formula; symmetry; theory; net magnetic moment [μB/atom]
V2Au3N (vanadium gold nitride); P-3m1; r2SCAN; 0.00